Computed values

crystal; space group; system; theory; remark; result
Pb2SnS3; Amm2; -; PBEsol; -; harmonic mean of the directional hole effective masses 0.173 m_0
triclinic ordered AuBTe0.25S0.25Se1.5; P1; -; r²SCAN; -; harmonic mean of the directional hole effective masses 0.343 m_0
hexagonal gadolinium(III) oxide; -; biaxially strained by -0.8% in the (11-20) plane; r²SCAN; -; "harmonic mean of the directional hole effective masses 1.021 m_0; maximum site-projected spin moment 6.750 μB"
α-bismuth iron oxide; -; -; HSE06; doubtful; harmonic mean of the directional hole effective masses 1.728 m_0
chalcopyrite silver gallium diselenide; -; +1.5% shear deformation between [110] and [001]; LDA; doubtful: the gap is so narrow that the bands may be inverted; harmonic mean of the directional hole effective masses 0.093 m_0
In3Se2S; P3m1; -; SG4; -; harmonic mean of the directional hole effective masses 0.165 m_0
cubic Zn4P6N12S; I-43m; -3% [111] uniaxial strain; PBEsol; doubtful; harmonic mean of the directional hole effective masses 1.873 m_0
monoclinic ordered Hf0.8Zr0.2S2; C2/m; +4.5% shear deformation between [010] and [001]; r2SCAN+D3(BJ); -; "harmonic mean of the directional hole effective masses 0.790 m_0; E_strained − E_unstrained 7.755 meV per atom; shear stress 2.472 GPa"
LiGaS2; Amm2; -; SOGGA; doubtful; harmonic mean of the directional hole effective masses 1.424 m_0
K7In5Sb4O16; P2; -; r²SCAN; doubtful; harmonic mean of the directional hole effective masses 1.806 m_0
tetragonal BeMnS2; I-42d; -; WC; -; "harmonic mean of the directional hole effective masses 1.352 m_0; maximum site-projected spin moment 3.827 μB"
C3HClTe3; P21/c; -; rVV10; -; harmonic mean of the directional hole effective masses 1.156 m_0
cubic RbPbRhF6; F-43m; P = 6 GPa; WC; doubtful; harmonic mean of the directional hole effective masses 4.781 m_0
trigonal ordered LiTaSe0.5Te1.5; P3m1; P = 2 GPa; PBEsol; -; harmonic mean of the directional hole effective masses 0.797 m_0
monoclinic BaSrLaTaO6; Cm; -; vdW-DF-C09; doubtful; harmonic mean of the directional hole effective masses 3.247 m_0
monoclinic Y2C3N6; C2/m; biaxially strained by -1.2% in the (001) plane; r²SCAN; doubtful; harmonic mean of the directional hole effective masses 1.563 m_0